| formula | space group | system | method | remark | net spin moment of the cell [μB] | largest spin moment on one atom [μB] |
|---|---|---|---|---|---|---|
| 2H-SnS2 | P-3m1, No. 164 | substitutional Sb on the Sn site, -1.2% (0001) epitaxial strain, dopant fraction 1/9 | r²SCAN+D3(BJ) | doubtful | 0.482 | 0.078 |